CsBrCl$_2$ in P6$_3$/mmc (+1% (0001) biaxial strain) was studied in PBE0, where its calculated direct gap E$_g$,dir equals 4.702 eV.

Within GW (G₀W₀@r2SCAN), CsH$_5$P$_2$O$_8$ in P$\bar{1}$ is found to have a calculated direct gap E$_g$,dir of 8.946 eV.

AlGaTe$_3$ in Pmm2 was studied in DFT (r2SCAN), where its calculated direct gap E$_g$,dir equals 0.782 eV.

Within hybrid DFT (HSE06), Rb$_2$NaTa$_3$O$_9$ in P$\bar{3}$m1 is found to have a calculated direct gap E$_g$,dir of 3.707 eV.

Within vdW-DF3-opt2, Cu2ZrS3 in P21/m is found to have a calculated direct gap E$_g$,dir of 0.505 eV.

Within hybrid DFT (HSE06), CaAg$_2$TiSSe$_3$ in P1 is found to have a calculated direct gap E$_g$,dir of 1.416 eV.

C$_6$H$_9$N$_5$Pd in P$\bar{1}$ was studied in r2SCAN+D3(BJ), where its calculated direct gap E$_g$,dir equals 3.449 eV.

SrPbNb$_4$O$_{12}$ in P2/m was studied in N12-SX, where its calculated direct gap E$_g$,dir equals 4.492 eV.

wolframite InTaO4 in P2/c (-2% uniaxial strain along [100]) was studied in vdW-DF2, where its calculated direct gap E$_g$,dir equals 3.837 eV.

Within DFT (r2SCAN), Ca$_2$Nb$_2$O$_7$ in C2/m is found to have a calculated direct gap E$_g$,dir of 4.650 eV.

CO$_2$ in P4$_2$/mnm (under 1 GPa) was studied in hybrid DFT (HSE06), where its calculated direct gap E$_g$,dir equals 9.112 eV.

chalcopyrite CdSiP$_2$ (-2.4% axial strain along [110] at fixed cross-section) was studied in mTASK, where its calculated direct gap E$_g$,dir equals 2.279 eV. In experiments on unstrained CdSiP2 (chalcopyrite, I-42d), the smallest direct gap is 2.65 eV (293 K, thermoreflectance).

C$_{10}$H$_{12}$N$_2$O$_8$S$_2$ in P$\bar{1}$ (+2% (001) biaxial strain) was studied in rVV10, where its calculated direct gap E$_g$,dir equals 3.347 eV.

Within HSEsol, ZrTi$_2$GeO$_8$ in Cm (under 2.5 GPa) is found to have a calculated direct gap E$_g$,dir of 4.484 eV.

monoclinic SrBiO$_3$ (+3% (010) biaxial strain) was studied in DFT (PBEsol), where its calculated direct gap E$_g$,dir equals 1.014 eV.

Within hybrid DFT (HSE06), Rb$_2$TiBrCl$_5$ in I4mm is found to have a calculated direct gap E$_g$,dir of 3.223 eV.